Computed values

transition-state theory on optB88-vdW//r2SCAN+rVV10 predicts that H2 adsorbed on a full inhibitor layer of ethanethiol (bound by EtSH → C2H5S* + ½ H2; 6.1 per nm²) on clean Cu(111) surface (lateral cell area: 1.48 nm²) (remark: r2SCAN+rVV10 missed its lab check on layers' densities and losses) has a log10 of the rate constant of molecular desorption in s⁻¹ (150 °C) of 11.4, a log10 of the rate constant of molecular desorption in s⁻¹ (250 °C) of 11.3, a log10 of the rate constant of molecular desorption in s⁻¹ (350 °C) of 11.3 and a log10 of the rate constant of molecular desorption in s⁻¹ (450 °C) of 11.2. PBEsol on HSE06 geometries gives the model's 22 O atoms bonded to two Si in the amorphous SiO2 on the channel's lower face in a stack of HfO2 with an interfacial layer of SiO2 on Si0.75Ge0.25(001) strained to match silicon (remark: atoms' shifts narrowly missed their lab check; one small model of the interface; the alloy is an ordered stand-in; includes this model's interface dipole) a mean initial-state O 1s binding-energy shift (relative to the mean line inside the amorphous SiO2 on the channel's upper face) of 0.06 eV, a lowest initial-state O 1s binding-energy shift (relative to the mean line inside the amorphous SiO2 on the channel's upper face) of -0.59 eV and a highest initial-state O 1s binding-energy shift (relative to the mean line inside the amorphous SiO2 on the channel's upper face) of 0.72 eV. rev-vdW-DF2//r2SCAN+rVV10 predicts that dichlorobis(cyclopentadienyl)hafnium adsorbed on a full inhibitor layer of acetic acid (bound by AcOH → C2H3O2* + ½ H2; 7.6 per nm²), less one molecule per cell, on clean Ru(0001) surface (lateral cell area: 1.57 nm²) (remark: not checked against measurements) has a molecular adsorption energy (negative if bound) of -0.40 eV. rev-vdW-DF2 predicts that CO on Se's site in free-standing monolayer 2H-MoSe2 (remark: such values missed their lab check) has a transition level above valence band (+1/0) of -0.15 eV, a transition level below conduction band (+1/0) of 1.64 eV, a transition level relative to the vacuum level (+1/0) of -5.68 eV, a transition level above valence band (0/-1) of 0.89 eV, a transition level below conduction band (0/-1) of 0.60 eV and a transition level relative to the vacuum level (0/-1) of -4.64 eV. r2SCAN+rVV10//rev-vdW-DF2 gives the reaction BH* → B* + H* on Rh(111) precovered with 13.9 F per nm² (1.01 nm² cell) (remark: the same calculation in rev-vdW-DF2 missed its lab check on clean surfaces' barriers; an adsorbed atom has sunk below the surface; only an estimate, as no saddle converged; the slab's lower magnetic state isn't used) a reverse activation barrier from the separately adsorbed products of 0.27 eV. HSE06-D3(BJ)//r2SCAN+rVV10 with a CCSD(T) cluster correction gives the etch step (*O)2SiF2 + HF(g) + HF(g) → (*O)SiF3 + *OH + HF(g) (HF breaking the Si-O back bond, with a second HF as the proton's relay; once the site has reacted with 1 HF) on α-cristobalite SiO2(101) surface with a coverage of 4.9 F/nm² (periodic slab with a lateral area of 1.63 nm²) (remark: r2SCAN+rVV10 missed its lab check on barriers) an activation barrier (from the adsorbed state) of 1.12 eV, a transition-state energy (relative to the separated reactants) of 0.62 eV and a reverse barrier (from the adsorbed products) of 0.96 eV. PBE0-D3(BJ) on r2SCAN+rVV10 geometries gives the reaction Si-CH3 + H2S → Si-SH + CH4 of one molecule with one Si-CH3 bond in amorphous Si36N22C28H54 (SiCN:H, [H] = 39 at.%) (one bond selected for low ETS, r = 1.88 Å, θ(Si–C–X) = 106°/112°/116°, nearest neighbors of attacked Si: 1 N and 3 C, of leaving C: 3 H and 1 Si) (remark: barely checked against measurements; the glass is a bond-switching model; probably about 0.2 eV too low, to judge by coupled cluster on molecules) a transition-state energy (relative to the free gas and the empty glass) of 1.54 eV and an activation barrier (from the molecule's lowest state beside the bond) of 1.97 eV. transition-state theory on rev-vdW-DF2//r2SCAN+rVV10 gives the reaction O-H* + GaMe3 → O-GaMe2* + CH4 (GaMe3 = trimethylgallium) on amorphous HfO2 surface with an OH density of 6.7 nm⁻² (1.19 nm² supercell, gas pressure 10 Pa) (remark: this method missed its lab check on sticking probabilities; one patch of a glass that a learned potential made) a Arrhenius activation energy of the reaction from the adsorbed state (250 °C) of 0.36 eV, a log10 of the rate constant of the reaction from the adsorbed state in s⁻¹ (250 °C) of 8.7, a log10 of the reverse rate constant in s⁻¹ (250 °C) of -4.4 and a log10 of the reaction probability per collision (250 °C) of -1.8.